formula & functional & shortest Ag-C bond length to the leaving ligand in the reactant [angstrom] & longest silver-carbon distance to the departing ligand in the reactant [angstrom] & total Wiberg-Mayer bond order to the leaving ligand & relaxed bond force constant k$_{relaxed}$ for the bond that dissociates [N/m] & q$_{Bader}$(leaving ligand) in the reactant [e] & vertical electronic dissociation energy (unrelaxed fragments) [kJ mol⁻¹] \\
\hline
the gas-phase reaction Ag(iPrCp) → Ag + iPrCp & PBE0-D3(BJ) & 2.156 & 3.508 & 0.90 & 126 & -0.34 & 164 \\